Computed values

Task: estimate the a thermal average over PBEsol's bands (fitted to HSE06's, with spin-orbit coupling) result for MgGeAs2 (magnesium germanium arsenide) in I-42d, No. 122.
Answer: HSE06 hole conductivity mass m*_cond 0.354 m0

Q: What does a thermal average over PBEsol's bands (fitted to HSE06's, with spin-orbit coupling) give for zinc-blende MgSe in F-43m?
A: The HSE06 hole conductivity mass m*_cond is 1.378 m0.

Task: estimate the a thermal average over PBEsol's bands (fitted to HSE06's, with spin-orbit coupling) result for MgLiNaS2 in P3m1, No. 156.
Answer: HSE06 hole conductivity mass m*_cond 1.960 m0

Q: What does a thermal average over PBEsol's bands (fitted to HSE06's, with spin-orbit coupling) give for InAl3P4 in P-43m (carriers: holes)?
A: The HSE06 hole conductivity mass m*_cond is 0.747 m0.

Q: What does a thermal average over PBEsol's bands (fitted to HSE06's, with spin-orbit coupling) give for ZrBaN2 in P4/nmm, No. 129?
A: The HSE06 hole conductivity mass m*_cond is 0.683 m0.

Task: estimate the a thermal average over PBEsol's bands (fitted to HSE06's, with spin-orbit coupling) result for CdZnGe2P4 in I-4.
Answer: HSE06 hole conductivity mass m*_cond 0.482 m0

Q: What does a thermal average over PBEsol's bands (fitted to HSE06's, with spin-orbit coupling) give for Sc2O2S (scandium oxysulfide) in P63/mmc, No. 194?
A: The HSE06 hole conductivity mass m*_cond is 1.040 m0.

Q: What does a thermal average over PBEsol's bands (fitted to HSE06's, with spin-orbit coupling) give for Al2Mg2Se4S in P-3m1, No. 164?
A: The HSE06 hole conductivity mass m*_cond is 0.874 m0.

Task: estimate the a thermal average over PBEsol's bands (fitted to HSE06's, with spin-orbit coupling) result for Cs3Au3P2 in R-3m.
Answer: HSE06 hole conductivity mass m*_cond 0.899 m0

Q: What does a thermal average over PBEsol's bands (fitted to HSE06's) give for WS2 (tungsten disulfide) in R3m, No. 160?
A: The HSE06 hole conductivity mass m*_cond is 0.542 m0.